DFT results

| crystal | space group | system | method | remark | substitution energy [eV] |
|---|---|---|---|---|---|
| WB | C2/c | In substituting for W, 1 in 14 | r2SCAN+rVV10+SOC | doubtful: it includes the strain energy of another functional's geometry | 3.9 |